Simulation summary

tetragonal SnTiSr2O6 (space group #123) (at a pressure of 2.5 GPa) was studied in DFT (PBEsol), where its change in volume equals -1.409 %.
trigonal Nb2CN (space group #164) (+2% (0001) biaxial strain) was studied in DFT (PBE), where its volume equals 11.3 Å³ per atom.